{"compound": "Ti₁₅Sn₄WO₄₀", "space_group": "P1", "method": "r2SCANh", "calculated Eg (with SOC) [eV]": 1.06, "decomposition energy ΔEd (compound minus competing phases) [meV per atom]": 41}
{"compound": "NaAgAl₂F₈", "space_group": "P2₁/m", "method": "DFT (r2SCAN)", "self-trapped hole level depth [eV]": 3.52, "EST (hole) [eV]": 1.65}